Calculated properties

When a surface Ti atom (bonded to 5 O, and to C of the adsorbate; 0.9 Å below the adsorbate-free surface's top heavy atom) beside the adsorbed product of the step ZnEt2 → ZnEt* + Et* on bare rutile TiO2(110) (coverage 0.87 per nm²) is calculated with HSE06 ΔSCF on r2SCAN+rVV10 geometries (remark: its lab check passed, but had no case like this; the product may have lower forms; less sure, as electrons probably drifted into a level that the hole pulls down; less sure for a transition metal in a compound), the Ti 2p3/2 BE shift from the substrate signal is -0.78 eV.

We ran RPBE ΔSCF on r2SCAN+rVV10 geometries on a surface Ti atom (bonded to 5 N, and to C of the adsorbate; 0.2 Å above the adsorbate-free surface's top heavy atom) beside the adsorbed product of the step InMe3 → InMe2* + Me* on clean TiN(100) (at a coverage of 0.86/nm²) (remark: its lab check passed, but had no case like this; the product may have lower forms) and found that its Ti 2p3/2 BE shift from the substrate signal is 0.31 eV.